| formula | functional | remark | work of separation [J m⁻²] |
|---|---|---|---|
| Mo2N(001) (I41/amd) grown on CdS(100) (F-43m) | r2SCAN+rVV10 | this method failed a lab check: work of separation | 2.03 |